DFT results

Sr3Nb2CS4 [P2/m, no. 10] was studied in DFT (r2SCAN), where its crystallographic density D_x equals 4.31 g/cc, its decomposition energy (negative if stable) equals 92 meV/atom, its cohesive energy E_c equals 5.54 eV/atom and its total DOS at the Fermi energy equals 0.17 per eV per atom. Sr3SnN [Pm-3m, no. 221] was studied in r2SCAN+rVV10, where its crystallographic density D_x equals 4.64 g/cc, its cohesive energy E_c equals 3.64 eV/atom and its total DOS at the Fermi energy equals 0.757 per eV per atom. CuMgGe3N5 [P21] was studied in DFT (r2SCAN), where its crystallographic density D_x equals 5.43 g/cc, its decomposition energy (negative if stable) equals 97 meV/atom and its cohesive energy E_c equals 4.39 eV/atom. Within r2SCAN+rVV10, RuTeSe5 [P-1, no. 2] (NSP calculation) is found to have a crystallographic density D_x of 6.26 g/cc, a cohesive energy E_c of 3.33 eV/atom and a total DOS at the Fermi energy of 0.338 per eV per atom.